{"formula": "baddeleyite-type HfO2", "case": "substitutional nitrogen on the oxygen site complexed with substitutional fluorine on the oxygen site", "xc": "HSE06", "remark": "F_O–N_O(+6) may not be converged", "total spin moment for q = +6 [Bohr magnetons]": 0}